DFT results

r²SCAN+rVV10 run on OH-terminated α-cristobalite SiO2(101) bearing 4.9 single Si–OH groups per square nanometer, Hf atom (in a molecule with no bond to the surface; bonded to 12 C) of intact adsorbed HfCp2Me2, adsorbed at a surface density of 0.61 × 10¹⁴ per cm² finished: distance from Hf to its nearest bonded C neighbour = 2.24 Å, maximum Hf–C bond length = 2.55 Å, height above the topmost non-hydrogen atom of the adsorbate-free surface = 3.0 Å